Calculated properties

DFT-PBE predicts that SnCdTeSe [C2] has an average distance from the Cd site to the atoms in its nearest-neighbour shell of 2.857 Å.